Simulation summary

At the PBE level, Fe5NiC2 (C2, #5) (remark: doubtful: it includes the strain energy of another functional's geometry) shows a formation energy referenced to the R-3c phases of Ni3C and Fe3C of 19.04 meV/atom.